r²SCAN gives Y4PtGa12 (Im-3m) a states at the Fermi level per eV per atom of its element (Y 4d) of 0.23, a states at the Fermi level per eV per atom of its element (Pt 5d) of 0.085, a states at the Fermi level per eV per atom of its element (Ga 4s) of 0.049 and a states at the Fermi level per eV per atom of its element (Ga 4p) of 0.13.